First-principles data

| Compound | Symmetry | Case | Method | Result |
|---|---|---|---|---|
| iridium silicide (IrSi) | Pnma | Cd hopping between interstitial positions, short axis b, intermediate axis a, long axis c | r²SCAN | QTAIM charge of Cd in the ground-state configuration 0.42 e; local magnetic moment on Cd in the most stable configuration 0 μ_B; defect relaxation volume in the ground state 26.0 Å³; shortest Cd-Si distance in the lowest-energy state 2.52 Å; shortest Cd-Ir distance in the lowest-energy state 2.62 Å |
| monoclinic HfO2 | - | Cd substituting for Hf, charge 0, atom: Cd with 6 O at 2.14 to 2.42 Å, part of the defect | r²SCAN | Cd Bader charge q (ground state) 1.34 e |
| vanadium nitride (V2N) | P-31m | Cd substituting for N, most stable of the symmetry-inequivalent sites | r²SCAN | Cd Bader charge -0.92 e; magnetic moment on the Cd atom 0 μ_B; trace of the relaxation volume tensor 16.8 Å³; nearest Cd–V separation 2.32 Å |